{"compound": "rhombohedral ordered Zn₀.₂₅Hg₀.₇₅S", "space_group": "No. 160", "method": "MN15", "computed band gap [eV]": 2.16}